First-principles data

La2MgO4 in Pbam by DFT-HSE06 → energy of formation -3.12 eV per atom
Al9InMg5Te20 in #82 by r2SCAN+rVV10 → energy of formation -0.67 eV per atom
CuPt14Ge in #123 by DFT-r2SCAN → energy of formation -0.10 eV per atom
BeAg2SiSe4 in #82 by DFT-r2SCAN → energy of formation -0.48 eV per atom
SnPt2NiSb2 in #194 by DFT-r2SCAN → energy of formation -0.44 eV per atom
AgMgF3 in Pnma by r2SCAN+rVV10 → energy of formation -2.82 eV per atom
Pb2Pd2O7 in Fd-3m by DFT-r2SCAN → energy of formation -0.76 eV per atom
InTi2O in #164 by DFT-r2SCAN → energy of formation -1.37 eV per atom
Ga4ZnCo2Ge in #84 by r2SCAN+rVV10 → energy of formation -0.12 eV per atom
Sr2Si3O8 in #4 by DFT-HSE06 → energy of formation -3.06 eV per atom
UCuCsTeSe2 in #63 by r2SCAN+rVV10 → energy of formation -1.20 eV per atom
Mo3W3K4O20 in #11 by r2SCAN+U+rVV10 → energy of formation -2.15 eV per atom
YICl2 in #63 by r2SCAN+rVV10 → energy of formation -2.31 eV per atom
Ag2GeS3 in Cmc21 by DFT-r2SCAN → energy of formation -0.30 eV per atom [measured: formation enthalpy -198 kJ/mol (298 K, EMF)]
BaHfSi3O9 in P63 by DFT-r2SCAN → energy of formation -3.29 eV per atom
In3Ba12O4 in #204 by r2SCAN+rVV10 → energy of formation -1.41 eV per atom